Ga₂B₄As₃Sb₃ in P3m1, No. 156, Si-on-B substitution (Si_B) (site 3 of 4), 1-in-12 replacement; PET-MAD-S 1.6 (machine-learned potential); substitution energy 0.30 eV
CaF2 in Fm-3m, Ru substituting for Ca, 1 in 8; DFT-LDA (remark: doubtful: it includes the strain energy of another functional's geometry); substitution energy 10.72 eV